First-principles data

With SevenNet-l3i5 (machine-learned potential), we obtain for Mg$_4$MnPd$_5$ [P4/mmm] (remark: not the ground state) a G$_{VRH}$ of 28.23 GPa, a polycrystalline Young's modulus (Hill) of 78.52 GPa, an elastic tensor component C$_{11}$ of 148.4 GPa, an elastic tensor component C$_{12}$ of 97.85 GPa, an elastic tensor component C$_{13}$ of 112.0 GPa and an elastic tensor component C$_{33}$ of 138.9 GPa. With r²SCAN, we obtain for Hf$_2$FePtSb$_2$ [I-42d] a G$_{VRH}$ of 75.77 GPa, a polycrystalline Young's modulus (Hill) of 195.0 GPa, an elastic tensor component C$_{11}$ of 253.9 GPa, an elastic tensor component C$_{12}$ of 105.6 GPa, an elastic tensor component C$_{13}$ of 98.23 GPa and an elastic tensor component C$_{33}$ of 260.6 GPa. Calculations on NiPd$_7$Cu$_2$Ag$_2$ [P1] with EAM (force field) yield a G$_{VRH}$ of 43.32 GPa, a polycrystalline Young's modulus (Hill) of 119.6 GPa, a highest phonon frequency at q = 0 for the cell used in the calculation of 217.8 cm-1, a Pd$_4$CuAg–Ni$_4$CuAg mixing energy (C2/m endmembers as reference) of 3.853 meV per atom, a Poisson's ratio (Voigt–Reuss–Hill average) of 0.381 and a v$_L$ (polycrystal) of 4.522 km s⁻¹. Calculations on TiNb$_2$Ga$_4$ [I4/mmm] with MACE-MPA-0 (machine-learned potential) yield a G$_{VRH}$ of 34.62 GPa, a polycrystalline Young's modulus (Hill) of 95.29 GPa, an elastic tensor component C$_{11}$ of 198.6 GPa, an elastic tensor component C$_{12}$ of 122.3 GPa, an elastic tensor component C$_{13}$ of 81.10 GPa and an elastic tensor component C$_{33}$ of 195.2 GPa. Calculations on Ca$_2$CdO$_3$ [Immm] with SevenNet-l3i5+D3(BJ) (machine-learned potential) yield a G$_{VRH}$ of 59.98 GPa, a polycrystalline Young's modulus (Hill) of 153.3 GPa, a Poisson's ratio (Voigt–Reuss–Hill average) of 0.278, a v$_L$ (polycrystal) of 6.302 km s⁻¹, a polycrystalline transverse sound velocity of 3.495 km s⁻¹ and a Debye temperature Θ$_D$ from the average sound velocity of 486.1 K. Calculations on HfZrCl$_4$Br$_4$ [P2] with rev-vdW-DF2 yield a G$_{VRH}$ of 5.28 GPa, a polycrystalline Young's modulus (Hill) of 13.89 GPa, a highest phonon frequency at q = 0 for the cell used in the calculation of 302.2 cm-1, a HfCl$_2$Br$_2$–ZrCl$_2$Br$_2$ mixing energy (P2/c endmembers as reference) of -0.159 meV per atom and a Poisson's ratio (Voigt–Reuss–Hill average) of 0.316. Calculations on AlInV$_2$O$_8$ [C2/m] with MACE-MPA-0 (machine-learned potential) yield a G$_{VRH}$ of 50.14 GPa, a polycrystalline Young's modulus (Hill) of 126.3 GPa, a highest phonon frequency at q = 0 for the cell used in the calculation of 907.9 cm-1, an InVO$_4$–AlVO$_4$ mixing energy (Cmcm endmembers as reference) of 0.834 meV per atom, a Poisson's ratio (Voigt–Reuss–Hill average) of 0.260 and a v$_L$ (polycrystal) of 6.216 km s⁻¹. Calculations on GaGe2Sb [I-42d] with PET-OMat-S (machine-learned potential) yield a G$_{VRH}$ of 27.87 GPa, a polycrystalline Young's modulus (Hill) of 69.38 GPa, an elastic tensor component C$_{11}$ of 70.60 GPa, an elastic tensor component C$_{12}$ of 32.25 GPa, an elastic tensor component C$_{13}$ of 32.48 GPa and an elastic tensor component C$_{33}$ of 71.87 GPa.